CaSc3Se4 (Cmmm, #65) by r2SCAN → enthalpy of formation -1.9 eV per atom
Mg3Cu4Ge2 (P-62m) by r2SCAN → enthalpy of formation -0.1 eV per atom
Rb6HCl2F3 (C2/m, #12) by r2SCAN+rVV10 → enthalpy of formation -2.2 eV per atom
FeZn (P4/mmm) by r2SCAN → enthalpy of formation 0.0 eV per atom
Mg15Al (P-6m2, #187) by r2SCAN → enthalpy of formation 0.0 eV per atom
Ag2CuGaF6 (P21/c, #14) by r2SCAN → enthalpy of formation -1.9 eV per atom
epsilon-Fe3C by r2SCAN → enthalpy of formation 0.1 eV per atom [measured: Fe3C (Pnma): formation enthalpy = 21 kJ/mol, or 0.0544 eV/atom (298 K)]
Np2BrF6 (C2/m, #12) by r2SCAN → enthalpy of formation -3.7 eV per atom
Pd4CuAu3 (I4/mmm, #139) by r2SCAN → enthalpy of formation -0.1 eV per atom
NH4CuCl3 (P-4m2, #115) by r2SCAN+U → enthalpy of formation -0.7 eV per atom
KFePt3O8 (Cm, #8) by r2SCAN → enthalpy of formation -1.0 eV per atom
KCaAlH6 (P312, #149) by r2SCAN → enthalpy of formation -0.3 eV per atom
YFeC2 (Cc) by r2SCAN → enthalpy of formation -0.3 eV per atom
NiPS4 (C2/m, #12) by r2SCAN+rVV10 → enthalpy of formation -0.3 eV per atom
Ba7Se5S (Cmcm, #63) by r2SCAN+rVV10 → enthalpy of formation -2.1 eV per atom
LaYInAl (P4mm) by r2SCAN → enthalpy of formation -0.5 eV per atom
SrMgCd2F8 (P2/m, #10) by r2SCAN → enthalpy of formation -3.2 eV per atom
Y5In6 (Immm) by r2SCAN → enthalpy of formation -0.5 eV per atom
Zn3ScAlO6 (R3m, #160) by r2SCAN → enthalpy of formation -2.5 eV per atom
Mg2Au2Zn (Immm) by r2SCAN → enthalpy of formation -0.4 eV per atom
Sr2Pd3In6 (P-62m, #189) by r2SCAN → enthalpy of formation -0.6 eV per atom
C13H9CoNO5 (Imma, #74) by r2SCAN+rVV10 → enthalpy of formation -0.3 eV per atom
K2CaCu2Se4 (C2/m, #12) by r2SCAN+rVV10 → enthalpy of formation -1.1 eV per atom
Am6TeO12 (R-3, #148) by r2SCAN → enthalpy of formation -2.9 eV per atom